compound	symmetry	theory	mean electronic dielectric constant ε∞	static refractive index n(0) averaged over directions	double refraction (ne − no)
AlGa₃Mg₂O₈	R3̄m, no. 166	SG4	3.538	1.881	-0.026